First-principles data

- bare Cu(111) versus dried amorphous SiO2, with strained, exposed Si and 1.4 free OH per nm², initial uptake of methoxo(methyl)bis(methylcyclopentadienyl)hafnium with no inhibitor, precursor at 10 Pa: transition-state theory on optB88-vdW//r²SCAN+rVV10 (no better than guessing on published processes) (remark: r2SCAN+rVV10 missed its lab check on sticking probabilities; first steps on ideal surfaces, not a film's selectivity; one patch of a glass that a learned potential made; the limits are for a further step that takes 1 s or no time; the slab has a lower form; this approach missed its lab check on selectivity; uptake on Cu(111) may be too high; uptake on dried SiO2 may be too high) lower limit of log10 of the uptake rate on Cu(111) over that on dried SiO2 (150 °C) -10.3, lower limit of log10 of the uptake rate on Cu(111) over that on dried SiO2 (250 °C) -9.7, lower limit of log10 of the uptake rate on Cu(111) over that on dried SiO2 (350 °C) -9.1, upper limit of log10 of the uptake rate on Cu(111) over that on dried SiO2 (150 °C) -2.1, upper limit of log10 of the uptake rate on Cu(111) over that on dried SiO2 (250 °C) -3.1, upper limit of log10 of the uptake rate on Cu(111) over that on dried SiO2 (350 °C) -3.6